Simulation summary

According to PBEsol, tetragonal CoInSc2 in P4/mmm has a bulk modulus of 86 GPa.
At the SevenNet-l3i5 (machine-learned potential) level, tetragonal CoMn3NiPt in P4mm shows a bulk modulus of 135 GPa.
According to HSE06, tetragonal MgSc2Zr in P4/mmm has a density of states within about 0.2 eV of the Fermi level of 0.581 states/eV per atom and a mean Fermi velocity of 3.764 10⁵ m/s.
At the SCAN level, cubic AgCuF3 in Pm-3m shows a volume of 12.1 Å³/atom.